Simulation summary

Calculations on a BaF₂(111)/SnSb₂Te₄(0001) junction with r2SCAN+rVV10 with HSE06 band edges yield a valence offset (film less substrate) of -4.22 eV and a conduction offset (film less substrate) of 4.39 eV.
With r2SCAN+rVV10 with HSE06 band edges, we obtain for a NbFeSb(110)/PbBi₂S₄(001) junction a valence offset (film less substrate) of 0.71 eV.
With r2SCAN+rVV10 with HSE06 band edges, we obtain for a Ba₂ZnAs₂(010)/NdPdBi(100) junction (remark: 4f levels left out) a valence offset (film less substrate) of -1.07 eV and a conduction offset (film less substrate) of -0.16 eV.
With r2SCAN+rVV10 with HSE06 band edges, we obtain for F-43m BeSe(110) on Pnma BaCu2S2(001) a valence offset (film less substrate) of -0.82 eV and a conduction offset (film less substrate) of 0.48 eV.
Calculations on an InGa₃N₄(010) [wurtzite (11-20)]/Ga₂AsP(001) [zincblende (100)] junction with r2SCAN+rVV10 with HSE06 band edges yield a valence offset (film less substrate) of -0.77 eV and a conduction offset (film less substrate) of -0.34 eV.
With r2SCAN+rVV10 with HSE06 band edges, we obtain for a cubic HfO₂(110)/ZnGeN₂(010) junction a valence offset (film less substrate) of -1.73 eV and a conduction offset (film less substrate) of 0.44 eV.
Calculations on an orthorhombic perovskite BaTiO₃(010)/AgGaS₂(101) junction with r2SCAN+rVV10 with HSE06 band edges yield a valence offset (film less substrate) of -1.56 eV and a conduction offset (film less substrate) of -0.31 eV.
Calculations on P4/nmm SrTiN2(001) on Fd-3m La2Sn2O7(100) with r2SCAN+rVV10 with HSE06 band edges yield a valence offset (film less substrate) of 1.71 eV and a conduction offset (film less substrate) of -0.82 eV.
With r2SCAN+rVV10 with HSE06 band edges, we obtain for a Ga₂Se₃(010)/rhombohedral BaTiO₃(112̄0) junction a valence offset (film less substrate) of 2.55 eV and a conduction offset (film less substrate) of 0.94 eV.
Calculations on P-4m2 AlGaAs2(100) [zincblende (110)] on F-43m AlAs(110) with r2SCAN+rVV10 (remark: not checked against measurements) yield a valence offset (film less substrate) of 0.28 eV and a conduction offset (film less substrate) of -0.02 eV.
Calculations on a SiC(110) [F4̄3m]/PbTi₃O₇(100) junction with r2SCAN+rVV10 with HSE06 band edges yield a valence offset (film less substrate) of 0.73 eV and a conduction offset (film less substrate) of -0.33 eV.
With r2SCAN+rVV10 with HSE06 band edges, we obtain for a CaBr₂(010)/Ba₃SiO₅(110) junction a valence offset (film less substrate) of -1.25 eV and a conduction offset (film less substrate) of -0.31 eV.